Calculations on CuNi₃P₄Y₂ (space group No. 115) with r2SCAN yield a shear modulus of 63.1 GPa, a Young's modulus of elasticity of 165 GPa, a Poisson ratio of 0.31, a crystallographic density Dx of 6.22 g/cm³, a bulk modulus (K) of 144 GPa and a universal elastic anisotropy (AU) of 0.23.